Calculated properties

Formula  System  Method  Remark  Closest nonbonded contact between adsorbate C and surface N [Å]
hexafluorobutadiene adsorbed on GaN(0001), with NH2 on three in four of the top Ga atoms and NH3 on the rest  coverage 0.95 per nm², intact  r²SCAN+rVV10  the slab has an unscreened polarization field; at best metastable, as a reacted form is lower in r2SCAN+rVV10  3.04